[PBEsol] ordered Zn0.75Cd0.25Te in Amm2: maximum zone-centre vibrational frequency of the computational cell = 189.2 cm-1, excess enthalpy over a mechanical mixture of P42/mnm ZnTe and P42/mnm CdTe = 10.83 meV/atom
[r2SCAN] NaAg2BiBrCl5 in P1: maximum zone-centre vibrational frequency of the computational cell = 243.1 cm-1, excess enthalpy over a mechanical mixture of R3 NaAg2BiBr6 and R3 NaAg2BiCl6 = 1.939 meV/atom
[PBEsol] wurtzite magnesia: maximum zone-centre vibrational frequency of the computational cell = 526.0 cm-1
[r2SCAN] MgHfIrIn in F-43m: maximum zone-centre vibrational frequency of the computational cell = 303.7 cm-1
[r2SCAN] PbSnSeS in Pmm2: maximum zone-centre vibrational frequency of the computational cell = 203.2 cm-1
[HSE06] Cd2Si2PSbAs2 in C2: maximum zone-centre vibrational frequency of the computational cell = 459.2 cm-1, excess enthalpy over a mechanical mixture of C2 Cd2Si2PAs3 and C2 Cd2Si2PSb3 = 8.566 meV/atom
[optPBE-vdW] scandium mononitride (ScN) in P4_2/mnm: maximum zone-centre vibrational frequency of the computational cell = 647.3 cm-1
[SevenNet-l3i5 (machine-learned potential)] NbNiGa in F-43m: maximum zone-centre vibrational frequency of the computational cell = 249.1 cm-1
[HSE06] ordered In0.5Al0.5Se in C2/c: maximum zone-centre vibrational frequency of the computational cell = 425.0 cm-1
[PBEsol] RaSe2 in C2/c, at the lattice parameters of RaS2: maximum zone-centre vibrational frequency of the computational cell = 227.4 cm-1
[MACE-MPA-0 (machine-learned potential)] Sr2PbGe3Sb3As in Cm: maximum zone-centre vibrational frequency of the computational cell = 160.2 cm-1, excess enthalpy over a mechanical mixture of Cm Sr2Ge4Sb3As and Cm Sr2Pb4Sb3As = 25.10 meV/atom
[r2SCAN] CaZrGe2O7 in C2: maximum zone-centre vibrational frequency of the computational cell = 896.7 cm-1
[r2SCAN+D3(BJ)] PtSeS in P2/m: maximum zone-centre vibrational frequency of the computational cell = 343.0 cm-1, excess enthalpy over a mechanical mixture of R-3m PtS2 and R-3m PtSe2 = 3.800 meV/atom
[r2SCAN] CdGaPSe in R3m: maximum zone-centre vibrational frequency of the computational cell = 344.6 cm-1
[optPBE-vdW] H2AsPZrO6 in P3: maximum zone-centre vibrational frequency of the computational cell = 2474 cm-1
[HSE06] MgZnPt2O6 in R3: maximum zone-centre vibrational frequency of the computational cell = 691.3 cm-1, excess enthalpy over a mechanical mixture of R3c MgPtO3 and R3c ZnPtO3 = 1.732 meV/atom
[HSE06] Zn2TiGeO6 in R3: maximum zone-centre vibrational frequency of the computational cell = 787.1 cm-1, excess enthalpy over a mechanical mixture of R3c ZnTiO3 and R3c ZnGeO3 = -4.101 meV/atom
[PET-MAD-S 1.6 (machine-learned potential)] NbPd2 in C2/m: maximum zone-centre vibrational frequency of the computational cell = 243.0 cm-1
[SevenNet-l3i5+D3(BJ) (machine-learned potential)] tetragonal barium plumbate: maximum zone-centre vibrational frequency of the computational cell = 547.0 cm-1
[HSE06+D3(BJ)] indium selenide iodide (InSeI) in C2/m: maximum zone-centre vibrational frequency of the computational cell = 231.0 cm-1
[r2SCAN] Y2B2O4SeS in Cm: maximum zone-centre vibrational frequency of the computational cell = 1503 cm-1, excess enthalpy over a mechanical mixture of Cmc21 YBO2Se and Cmc21 YBO2S = 5.628 meV/atom
[rigid-ion Morse (force field)] MgNiO2 in Pmmm, under uniaxial strain of -1.5% in the [001] direction: maximum zone-centre vibrational frequency of the computational cell = 717.6 cm-1, energy relative to the unstrained structure = 1.844 meV/atom, uniaxial stress (tension positive) = -4.332 GPa
[PET-MAD-S 1.6 (machine-learned potential)] YAlGe in P2_1/m: maximum zone-centre vibrational frequency of the computational cell = 299.6 cm-1
[EAM (force field)] Ta2Al3Co3 in C222 (remark: doubtful: it relaxed to a cell whose proportions differ from the given one's by over 8%): maximum zone-centre vibrational frequency of the computational cell = 345.0 cm-1, excess enthalpy over a mechanical mixture of I4/mmm TaAl3 and I4/mmm TaCo3 = -10.89 meV/atom